r²SCAN predicts that an O atom (bonded to 1 Ga and 3 Zn at 1.84 to 2.03 Å) in underdense amorphous InGaZnO4 of density 5.24 g/cm³ (defect-free, quenched sample 5) (remark: such values missed their lab check; a learned potential made the glass) has an oxygen-17 quadrupolar coupling C_Q of 2.31 MHz and an EFG asymmetry parameter η of 0.58.